Calculated properties

PET-MAD-S 1.6 (machine-learned potential) gives TaNb3Si3Ge in Pm (+2.4% uniaxial strain along [001]) (remark: doubtful: it relaxed to a cell whose proportions differ from the given one's by over 8%) an elastic strain energy of 3.183 meV/atom and a longitudinal stress in uniaxial tension (+) or compression (−) of 2.919 GPa.